First-principles data

crystal & symmetry & system & functional & remark & result \\
\hline
clean MgO(100) & - & recoil ejection of Mg from the surface, kick 25° from the outward normal at a random open azimuth to the Mg atom, which has 5 Mg-O bonds to the surface and lies 0.04 Å below the highest atom, 1.41 nm² cell at 0 K & PBEsol on r2SCAN geometries & not checked against measurements & rigid dissociation energy for loss of neutral Mg (no atoms relaxed) 10.57 eV \\
gas-phase dissociative electron attachment e⁻ + AlMe2(OCH2CF3) → AlMe(OCH2CF3)⁻ + CH3 & - & - & CCSD(T)//ωB97X-D3(BJ) & not checked against measurements & thermochemical threshold E_th(0 K) 2.03 eV \\
HfZrO4 & Pc & Mg on Hf's site next to W on Hf's site, an ordered alloy, in its lowest form at each charge & DFT (r2SCAN) & the supercell may bias an open shell's anisotropy; not checked against measurements & slope of defect formation energy vs. (001) biaxial tensile strain, charge state -1, Fermi level at VBM 56 meV/%; dE_f/dε (uniaxial stress ∥ [100], tensile ε > 0, q = -1, E_F = E_VBM) 30 meV/% \\
Si(100)-(2×1), with one Br on each dimer atom & - & one impact of a neutral 25 eV Xe atom, incident along the normal, aimed at a point 0.1 Å from the highest Si atom, on a line that passes 0.77 Å from Br 2.1 Å above the top and 0.10 Å from Si at the top, slab at 0 K & r2SCAN+rVV10 on r2SCAN geometries & not checked against measurements; one trajectory, not a mean & energy of the relaxed post-impact slab and all outgoing species at rest, relative to the initial slab plus the isolated projectile 5.81 eV \\
clean (111) surface of palladium & - & Al atom (in C2H5Al; bonded to C, and to 3 Pd of the surface) of reacted AlEt3 (split into C2H5Al (on Pd) and 2 × C2H5 (on Pd)), coverage 0.95 per nm² & r2SCAN on r2SCAN+rVV10 geometries & other products may be lower & ground-state partial charge on Al from Bader analysis 2.00 e; final-state partial charge on Al from Bader analysis, including the charge of the core hole 1.31 e; core-hole-induced increase in the adsorbate's Bader electron count (overestimates CT) 1.54 \\
SiF3-OSi(OH)3 + H2O Si-O bond-cleavage step in water with CH3COOH help, on a cluster model of SiO2 & - & 3 further explicit waters, etchant at 1 mol/L, associative path & ωB97M-V/SMD//B3LYP-D4 & this method missed its lab check; in ωB97M-V/SMD it lies below a neighboring minimum, so is no barrier from that side & G(TS3, 2 H transfers) − ΣG(isolated reactants) at 25 °C 19.8 kJ/mol \\
a-InGaZnO4 (cooling rate 3 K/ps) & - & Ga atom (with a share of the trapped electrons; neighbours O at 1.86, 1.91 and 1.95 Å; nearest metal Ga at 2.35 Å; 1.95 Å from the defect) at an O vacancy holding one H (charge -1; as H on metal; the missing O was bonded to 3 Ga; nearest metals Ga at 1.7 Å, Ga at 2.0 Å, Ga at 2.2 Å, Ga at 3.0 Å and Zn at 3.3 Å) & DFT (r2SCAN) & a learned potential made the glass; metals trap two of the electrons, and in HSE06 such forms are almost never as stable as charge +1 & defect-induced increase in the s-electron population of the atom's sphere 0.17 \\
Si on Ga's site with added H near the interface of Al2O3 on Al0.25Ga0.75N(0001) & - & 3.4 Å into the Al0.25Ga0.75N from interface 1, the Ga face, (0001), of Al0.25Ga0.75N against Al2O3 & hybrid DFT (HSE06) & one site in one model; the passivant doesn't stay bonded at the defect; not checked against measurements & H passivation (binding) energy vs. interstitial H at 5.0 Å depth in Al0.25Ga0.75N, E_F − E_VBM = 0 in Al0.25Ga0.75N, positive if bound -0.04 eV; energy gained by moving H from an interstitial site 5.0 Å into Al0.25Ga0.75N to the bound site, E_F at the gap centre of Al0.25Ga0.75N -0.04 eV \\